Relaxed structures from a DFT study of Ti on Ge's site at the perfect screw dislocation in Ge (Fd-3m)

They can include metastable forms and reference structures, such as a clean host or a free molecule. Learned potentials proposed many of the starting structures, and made any amorphous part.

The defect in the dipole's cell (Ge575Ti), relaxed in r2SCAN:
576
Lattice="21.2816 -19.7002 2.0054 20.7081 19.7002 -2.014 0 0 16.0607" pbc="T T T"
Ge 30.167 10.246 -0.994
Ge 13.867 6.906 -0.655
Ge 13.87 9.365 -0.724
Ge 27.833 9.475 -0.746
Ge 16.187 10.208 -0.58
Ge 23.173 10.286 -0.551
Ge 16.184 12.669 -0.555
Ge 25.486 13.59 -0.6
Ge 18.553 6.138 -0.478
Ge 25.516 6.192 -0.525
Ge 20.867 6.982 -0.46
Ge 20.856 9.442 -0.514
Ge 23.165 12.748 -0.512
Ge 18.498 13.511 -0.478
Ge 25.529 3.735 -0.376
Ge 18.472 15.971 -0.357
Ge 23.223 2.888 -0.29
Ge 18.587 3.68 -0.328
Ge 20.78 16.822 -0.327
Ge 20.714 19.278 -0.084
Ge 27.852 -0.407 0.043
Ge 16.449 0.379 -0.027
Ge 40.807 0.404 -0.025
Ge 14.191 -0.476 0.051
Ge 5.84 0.47 0.076
Ge 35.961 3.603 0.117
Ge 25.745 -3.673 0.422
Ge 14.116 -2.94 0.373
Ge 30.069 0.508 0.366
Ge 5.718 2.919 0.363
Ti 31.909 4.385 0.491
Ge 28.062 -2.833 0.571
Ge 8.05 3.67 0.623
Ge 11.826 -6.297 0.746
Ge 11.836 -3.877 0.667
Ge 8.049 6.15 0.728
Ge 30.459 -6.965 0.871
Ge 31.298 7.015 0.937
Ge 10.36 9.424 1.009
Ge 31.357 9.47 0.976
Ge 9.474 -6.989 1.093
Ge 10.362 6.955 1.09
Ge 32.771 -6.153 1.22
Ge 12.695 10.203 1.233
Ge 32.756 -3.668 1.31
Ge 28.943 6.27 1.292
Ge 26.672 10.292 1.31
Ge 7.066 -2.777 1.437
Ge 12.757 2.798 1.406
Ge 28.862 3.835 1.431
Ge 15.052 6.107 1.402
Ge 17.362 9.401 1.443
Ge 24.346 9.471 1.442
Ge 26.672 12.759 1.357
Ge 14.998 13.522 1.418
Ge 35.065 -2.852 1.526
Ge 17.372 6.942 1.502
Ge 24.349 7.011 1.489
Ge 19.679 10.244 1.491
Ge 19.667 12.703 1.523
Ge 21.982 13.546 1.518
Ge 4.75 -3.642 1.558
Ge 15.074 3.645 1.557
Ge 22.036 6.166 1.559
Ge 21.95 16.004 1.649
Ge 10.758 -0.57 1.671
Ge 19.759 2.854 1.718
Ge 26.61 2.907 1.677
Ge 22.064 3.705 1.705
Ge 34.921 -0.366 1.762
Ge 37.272 0.389 1.917
Ge 17.54 -0.456 2.043
Ge 24.365 -0.407 2.02
Ge 2.29 0.437 1.97
Ge 12.974 0.369 1.965
Ge 19.841 0.4 1.996
Ge 26.622 0.44 1.953
Ge 6.979 -0.341 2.105
Ge 20.046 -16.841 2.246
Ge 37.106 2.838 2.183
Ge 22.351 -15.987 2.282
Ge 22.231 -3.705 2.311
Ge 17.594 -2.913 2.281
Ge 22.324 -13.528 2.418
Ge 17.656 -12.771 2.449
Ge 19.954 -7.005 2.437
Ge 15.286 -3.758 2.383
Ge 24.536 -2.853 2.361
Ge 4.548 3.738 2.377
Ge 15.342 -13.637 2.507
Ge 24.638 -12.687 2.501
Ge 17.65 -10.309 2.514
Ge 24.635 -10.227 2.54
Ge 19.967 -9.464 2.474
Ge 15.302 -6.216 2.52
Ge 22.267 -6.161 2.45
Ge 26.954 -6.924 2.623
Ge 10.626 -2.895 2.614
Ge 13.001 -9.502 2.73
Ge 26.951 -9.382 2.684
Ge 12.986 -7.049 2.74
Ge 29.303 -3.652 2.706
Ge 29.291 -6.126 2.818
Ge 9.208 3.007 2.756
Ge 32.461 3.621 2.821
Ge 32.485 6.132 2.905
Ge 9.107 0.597 3.04
Ge 30.076 0.616 2.996
Ge 30.164 10.271 3.054
Ge 33.975 -7.041 3.224
Ge 8.297 -6.132 3.172
Ge 11.553 6.116 3.169
Ge 8.316 -3.657 3.283
Ge 11.558 3.644 3.314
Ge 13.864 9.404 3.294
Ge 27.829 9.49 3.307
Ge 31.613 -2.879 3.354
Ge 30.115 3.033 3.362
Ge 13.875 6.936 3.365
Ge 27.808 7.033 3.355
Ge 16.186 10.228 3.423
Ge 16.172 12.693 3.438
Ge 25.482 13.577 3.404
Ge 36.253 -3.704 3.533
Ge 18.547 6.128 3.535
Ge 25.495 6.201 3.508
Ge 20.853 9.435 3.498
Ge 23.17 10.277 3.463
Ge 23.164 12.737 3.499
Ge 18.492 13.524 3.53
Ge 3.546 -2.84 3.623
Ge 16.266 2.817 3.626
Ge 20.861 6.975 3.554
Ge 18.464 15.985 3.649
Ge 38.574 -2.894 3.66
Ge 18.578 3.669 3.686
Ge 25.49 3.744 3.675
Ge 20.773 16.83 3.684
Ge 23.201 2.886 3.754
Ge 38.514 -0.434 3.878
Ge 27.955 -0.345 3.91
Ge 40.822 0.407 3.95
Ge 20.694 19.285 3.947
Ge 3.383 -0.395 3.965
Ge 20.997 -0.428 4.038
Ge 16.311 0.37 3.996
Ge 23.278 0.43 4.017
Ge 33.944 0.398 3.974
Ge 13.991 -0.491 4.101
Ge 5.642 0.455 4.054
Ge 18.765 -16.027 4.236
Ge 23.525 -16.81 4.258
Ge 18.759 -3.738 4.306
Ge 21.064 -2.884 4.287
Ge 31.744 -0.56 4.323
Ge 18.824 -13.571 4.434
Ge 21.145 -12.727 4.433
Ge 18.785 -6.197 4.438
Ge 25.737 -3.646 4.435
Ge 14.113 -2.94 4.388
Ge 5.723 2.919 4.375
Ge 36.041 3.648 4.354
Ge 25.81 -13.505 4.511
Ge 21.138 -10.266 4.484
Ge 16.476 -9.502 4.54
Ge 23.458 -9.423 4.531
Ge 16.471 -7.04 4.514
Ge 23.45 -6.96 4.484
Ge 14.136 -12.82 4.582
Ge 25.769 -6.114 4.584
Ge 11.78 -3.69 4.644
Ge 28.053 -2.783 4.557
Ge 28.131 -12.688 4.69
Ge 14.161 -10.358 4.684
Ge 28.13 -10.231 4.707
Ge 33.736 2.8 4.668
Ge 7.999 3.858 4.676
Ge 11.781 -6.17 4.75
Ge 8.005 6.278 4.757
Ge 30.465 -6.985 4.893
Ge 30.458 -9.446 4.965
Ge 31.31 6.981 4.964
Ge 10.366 9.429 5.025
Ge 31.348 9.438 5.001
Ge 9.464 -6.963 5.123
Ge 10.359 6.968 5.098
Ge 32.819 -6.29 5.222
Ge 32.826 -3.868 5.295
Ge 29.004 6.159 5.31
Ge 12.694 10.213 5.278
Ge 26.651 10.321 5.333
Ge 7.077 -2.822 5.419
Ge 15.052 6.093 5.415
Ge 17.361 9.404 5.448
Ge 26.653 12.776 5.382
Ge 12.77 2.76 5.453
Ge 28.98 3.686 5.467
Ge 17.371 6.94 5.514
Ge 24.335 7.016 5.518
Ge 24.337 9.475 5.464
Ge 19.681 10.245 5.502
Ge 19.67 12.706 5.529
Ge 15.016 13.484 5.451
Ge 21.988 13.551 5.528
Ge 4.757 -3.663 5.558
Ge 35.105 -2.926 5.571
Ge 15.085 3.625 5.577
Ge 22.025 6.171 5.58
Ge 9.077 0.548 5.681
Ge 19.745 2.856 5.74
Ge 26.669 2.916 5.683
Ge 22.045 3.712 5.735
Ge 21.959 16.012 5.654
Ge 35.182 -0.461 5.88
Ge 26.817 0.466 5.936
Ge 17.534 -0.459 6.01
Ge 6.861 -0.392 5.968
Ge 24.502 -0.396 6.031
Ge 2.289 0.435 6.029
Ge 19.816 0.4 5.987
Ge 37.444 0.378 5.963
Ge 12.857 0.324 6.13
Ge 19.99 -16.838 6.209
Ge 22.317 -15.996 6.264
Ge 22.242 -3.694 6.33
Ge 17.585 -2.914 6.288
Ge 37.268 2.822 6.287
Ge 22.324 -13.538 6.426
Ge 15.281 -3.765 6.402
Ge 24.553 -2.843 6.387
Ge 4.539 3.737 6.373
Ge 17.645 -12.76 6.467
Ge 24.641 -12.696 6.513
Ge 17.648 -10.301 6.534
Ge 19.966 -9.458 6.493
Ge 19.957 -6.999 6.456
Ge 15.3 -6.223 6.527
Ge 22.273 -6.154 6.468
Ge 15.32 -13.596 6.563
Ge 24.632 -10.236 6.552
Ge 26.949 -6.953 6.63
Ge 9.209 2.872 6.621
Ge 12.977 -9.506 6.716
Ge 26.958 -9.42 6.691
Ge 12.979 -7.043 6.704
Ge 29.27 -3.661 6.688
Ge 29.273 -6.133 6.824
Ge 10.628 -3.023 6.777
Ge 32.503 3.638 6.819
Ge 32.525 6.111 6.87
Ge 31.727 -0.606 6.963
Ge 10.727 -0.614 7.059
Ge 30.168 10.255 7.069
Ge 8.276 -6.128 7.204
Ge 31.624 -3.02 7.225
Ge 11.531 6.108 7.177
Ge 33.976 -7.03 7.292
Ge 8.277 -3.658 7.335
Ge 11.516 3.634 7.297
Ge 27.824 7.038 7.317
Ge 13.871 9.363 7.304
Ge 27.832 9.486 7.293
Ge 13.868 6.905 7.374
Ge 16.19 10.201 7.441
Ge 25.483 13.593 7.436
Ge 30.187 2.887 7.461
Ge 25.515 6.195 7.514
Ge 20.853 9.446 7.518
Ge 23.171 10.29 7.485
Ge 16.191 12.658 7.46
Ge 23.162 12.751 7.521
Ge 18.503 13.506 7.547
Ge 36.285 -3.761 7.565
Ge 3.567 -2.842 7.627
Ge 18.551 6.142 7.556
Ge 20.866 6.985 7.578
Ge 38.589 -2.912 7.69
Ge 16.282 2.826 7.657
Ge 18.585 3.684 7.712
Ge 25.529 3.739 7.688
Ge 18.483 15.963 7.667
Ge 20.788 16.819 7.698
Ge 23.224 2.891 7.761
Ge 33.868 0.332 7.858
Ge 20.732 19.274 7.94
Ge 38.547 -0.459 7.953
Ge 3.524 -0.393 7.984
Ge 20.979 -0.424 8.027
Ge 16.449 0.379 8.006
Ge 23.28 0.433 7.985
Ge 40.828 0.402 7.995
Ge 14.191 -0.476 8.083
Ge 27.852 -0.389 8.061
Ge 5.843 0.468 8.101
Ge 23.51 -16.806 8.255
Ge 18.867 -16.022 8.283
Ge 18.754 -3.728 8.318
Ge 21.06 -2.878 8.298
Ge 18.835 -13.566 8.444
Ge 21.151 -12.723 8.441
Ge 14.116 -2.94 8.404
Ge 30.069 0.552 8.35
Ge 5.719 2.918 8.379
Ge 36.084 3.619 8.378
Ge 25.813 -13.505 8.531
Ge 21.144 -10.265 8.496
Ge 23.46 -9.423 8.544
Ge 16.466 -7.033 8.531
Ge 23.451 -6.964 8.499
Ge 18.78 -6.188 8.452
Ge 25.75 -3.667 8.451
Ge 14.147 -12.779 8.63
Ge 16.474 -9.493 8.56
Ge 25.771 -6.128 8.596
Ge 28.068 -2.82 8.599
Ge 8.05 3.668 8.645
Ge 14.147 -10.311 8.701
Ge 11.837 -3.879 8.698
Ge 33.776 2.747 8.655
Ge 28.125 -12.667 8.754
Ge 28.127 -10.214 8.751
Ge 11.826 -6.3 8.778
Ge 8.048 6.148 8.755
Ge 30.462 -6.973 8.901
Ge 30.463 -9.44 8.98
Ge 31.363 6.949 8.964
Ge 10.359 9.418 9.039
Ge 31.369 9.417 9.013
Ge 9.472 -6.985 9.134
Ge 10.361 6.951 9.119
Ge 32.778 -6.172 9.252
Ge 32.783 -3.695 9.349
Ge 29.005 6.277 9.301
Ge 12.695 10.192 9.265
Ge 12.753 2.798 9.437
Ge 29.021 3.861 9.434
Ge 15.049 6.108 9.434
Ge 26.675 10.291 9.35
Ge 26.671 12.76 9.393
Ge 7.063 -2.778 9.47
Ge 17.368 6.945 9.534
Ge 24.361 7.013 9.531
Ge 17.359 9.405 9.475
Ge 24.348 9.473 9.477
Ge 19.676 10.246 9.523
Ge 15.02 13.46 9.455
Ge 4.746 -3.639 9.59
Ge 35.124 -2.96 9.581
Ge 15.069 3.646 9.59
Ge 22.044 6.168 9.596
Ge 19.665 12.704 9.556
Ge 21.979 13.548 9.551
Ge 10.755 -0.569 9.701
Ge 26.733 2.919 9.687
Ge 21.948 16.005 9.683
Ge 19.765 2.859 9.758
Ge 22.073 3.708 9.752
Ge 35.027 -0.519 9.851
Ge 2.303 0.436 9.994
Ge 12.971 0.369 9.996
Ge 19.843 0.404 10.03
Ge 37.339 0.362 9.964
Ge 26.642 0.453 9.983
Ge 17.542 -0.453 10.075
Ge 24.381 -0.398 10.05
Ge 6.975 -0.341 10.137
Ge 20.071 -16.841 10.242
Ge 22.368 -15.984 10.286
Ge 22.237 -3.7 10.34
Ge 17.595 -2.911 10.312
Ge 37.344 2.817 10.278
Ge 22.328 -13.526 10.439
Ge 15.288 -3.756 10.414
Ge 24.543 -2.846 10.389
Ge 4.559 3.739 10.395
Ge 17.663 -12.767 10.484
Ge 24.641 -12.686 10.525
Ge 17.652 -10.306 10.547
Ge 19.969 -9.461 10.505
Ge 19.956 -7.002 10.466
Ge 22.27 -6.157 10.48
Ge 15.344 -13.614 10.576
Ge 24.638 -10.225 10.567
Ge 15.302 -6.214 10.55
Ge 10.623 -2.894 10.642
Ge 26.954 -9.381 10.712
Ge 26.957 -6.923 10.651
Ge 29.316 -3.651 10.728
Ge 12.99 -9.5 10.765
Ge 12.99 -7.049 10.771
Ge 29.295 -6.126 10.844
Ge 9.2 3.006 10.785
Ge 32.626 3.604 10.904
Ge 32.579 6.084 10.886
Ge 30.106 0.596 10.984
Ge 9.103 0.596 11.071
Ge 30.184 10.249 11.078
Ge 8.298 -6.132 11.211
Ge 11.548 6.114 11.201
Ge 33.979 -7.056 11.259
Ge 8.313 -3.656 11.318
Ge 11.551 3.642 11.345
Ge 13.862 9.4 11.329
Ge 27.85 9.474 11.336
Ge 31.632 -2.886 11.372
Ge 30.246 2.994 11.357
Ge 13.871 6.934 11.398
Ge 27.865 7.013 11.378
Ge 25.48 13.578 11.437
Ge 25.538 6.196 11.536
Ge 20.851 9.437 11.53
Ge 16.187 10.216 11.466
Ge 23.169 10.279 11.495
Ge 16.177 12.675 11.492
Ge 23.161 12.739 11.532
Ge 36.3 -3.792 11.575
Ge 18.545 6.132 11.567
Ge 20.861 6.978 11.585
Ge 18.493 13.515 11.57
Ge 38.599 -2.922 11.695
Ge 3.543 -2.837 11.657
Ge 16.262 2.818 11.657
Ge 18.572 3.672 11.717
Ge 25.575 3.739 11.692
Ge 18.468 15.974 11.696
Ge 20.774 16.826 11.725
Ge 23.259 2.893 11.781
Ge 38.563 -0.465 11.922
Ge 27.982 -0.346 11.93
Ge 3.381 -0.393 12
Ge 34.04 0.336 11.967
Ge 16.309 0.372 12.026
Ge 23.296 0.437 12.048
Ge 40.859 0.395 11.983
Ge 20.698 19.28 11.996
Ge 13.989 -0.49 12.131
Ge 21.01 -0.42 12.068
Ge 5.639 0.457 12.087
Ge 23.543 -16.81 12.269
Ge 18.926 -16.025 12.283
Ge 18.767 -3.73 12.336
Ge 21.073 -2.876 12.316
Ge 31.794 -0.559 12.298
Ge 36.215 3.629 12.335
Ge 14.112 -2.939 12.417
Ge 5.715 2.92 12.408
Ge 18.857 -13.567 12.46
Ge 25.812 -13.505 12.537
Ge 21.167 -12.718 12.46
Ge 21.15 -10.258 12.512
Ge 16.48 -7.028 12.544
Ge 23.456 -6.954 12.512
Ge 18.794 -6.188 12.468
Ge 25.746 -3.643 12.46
Ge 14.186 -12.79 12.641
Ge 16.489 -9.488 12.573
Ge 23.467 -9.416 12.559
Ge 25.775 -6.11 12.613
Ge 28.063 -2.784 12.579
Ge 28.131 -12.689 12.718
Ge 14.176 -10.334 12.716
Ge 28.13 -10.232 12.736
Ge 11.778 -3.687 12.672
Ge 33.993 2.707 12.736
Ge 7.992 3.858 12.708
Ge 11.781 -6.165 12.776
Ge 8.001 6.278 12.788
Ge 30.463 -6.989 12.922
Ge 30.457 -9.449 12.994
Ge 31.394 6.926 12.965
Ge 31.38 9.403 13.021
Ge 10.355 6.968 13.13
Ge 10.362 9.429 13.057
Ge 9.471 -6.977 13.155
Ge 32.815 -6.298 13.252
Ge 32.824 -3.879 13.323
Ge 29.071 6.14 13.341
Ge 12.69 10.214 13.312
Ge 15.049 6.092 13.446
Ge 26.658 10.313 13.355
Ge 26.656 12.769 13.408
Ge 7.073 -2.818 13.451
Ge 12.764 2.759 13.484
Ge 29.116 3.665 13.505
Ge 17.368 6.938 13.549
Ge 24.348 7.01 13.535
Ge 17.36 9.401 13.49
Ge 24.342 9.47 13.489
Ge 19.679 10.243 13.536
Ge 15.01 13.484 13.5
Ge 4.753 -3.661 13.592
Ge 35.131 -3.011 13.581
Ge 15.079 3.624 13.608
Ge 22.033 6.17 13.603
Ge 19.67 12.704 13.568
Ge 21.987 13.55 13.563
Ge 9.074 0.549 13.714
Ge 26.761 2.916 13.713
Ge 22.058 3.712 13.746
Ge 21.959 16.011 13.694
Ge 19.753 2.858 13.758
Ge 35.229 -0.583 13.858
Ge 17.536 -0.456 14.038
Ge 6.857 -0.388 14.003
Ge 19.819 0.403 14.013
Ge 37.457 0.364 13.972
Ge 26.852 0.464 13.968
Ge 24.524 -0.389 14.06
Ge 2.29 0.435 14.071
Ge 12.855 0.324 14.16
Ge 20.098 -16.849 14.253
Ge 22.388 -15.994 14.3
Ge 17.588 -2.91 14.316
Ge 37.395 2.824 14.282
Ge 15.283 -3.759 14.43
Ge 22.252 -3.687 14.359
Ge 24.565 -2.837 14.415
Ge 4.544 3.738 14.419
Ge 22.338 -13.535 14.457
Ge 17.691 -12.749 14.497
Ge 24.65 -12.692 14.543
Ge 19.982 -9.448 14.522
Ge 19.967 -6.99 14.485
Ge 22.282 -6.147 14.497
Ge 15.389 -13.608 14.582
Ge 17.668 -10.29 14.562
Ge 24.637 -10.234 14.583
Ge 15.305 -6.215 14.555
Ge 12.988 -9.484 14.737
Ge 26.96 -9.419 14.721
Ge 12.981 -7.027 14.731
Ge 26.949 -6.953 14.66
Ge 29.264 -3.663 14.712
Ge 9.203 2.873 14.655
Ge 10.627 -3.023 14.806
Ge 32.66 6.048 14.843
Ge 29.27 -6.133 14.853
Ge 31.718 -0.598 14.935
Ge 10.725 -0.614 15.091
Ge 8.277 -6.131 15.227
Ge 31.61 -3.006 15.238
Ge 11.529 6.109 15.208
Ge 33.969 -7.028 15.327
Ge 33.658 2.842 15.331
Ge 11.513 3.635 15.329
Ge 27.831 7.024 15.327
Ge 8.277 -3.66 15.362
Ge 36.271 -3.758 15.619
Ge 30.159 2.844 15.617
Ge 38.577 -2.91 15.728
Ge 3.565 -2.841 15.662
Ge 33.876 0.372 15.671
Ge 16.282 2.825 15.682
Ge 38.523 -0.456 15.985
Ge 3.521 -0.392 16.024
Ge 23.283 0.431 16.008
Ge 20.981 -0.422 16.053
Ge 23.519 -16.807 16.313
Ge 18.958 -16.022 16.297
Ge 18.759 -3.722 16.346
Ge 21.065 -2.875 16.327
Ge 18.858 -13.568 16.478
Ge 21.166 -12.719 16.474
Ge 21.15 -10.262 16.528
Ge 23.451 -6.964 16.53
Ge 18.79 -6.179 16.482
Ge 25.813 -13.503 16.566
Ge 14.216 -12.72 16.626
Ge 16.497 -9.47 16.586
Ge 23.464 -9.422 16.575
Ge 16.476 -7.017 16.559
Ge 25.769 -6.132 16.627
Ge 14.172 -10.269 16.714
Ge 28.125 -12.665 16.788
Ge 28.127 -10.211 16.784
Ge 30.462 -9.434 17.012
